DFT results

compound & case & method & remark & vertical position of the mobile cation relative to the layer centre (positive up) [angstrom] \\
\hline
monolayer AgLaP₂Se₆ with a CuInP₂S₆-type structure & relaxed from a polar start, dipole pointing down & r2SCAN & the same calculation in r2SCAN+rVV10 missed its lab check & 0.756 \\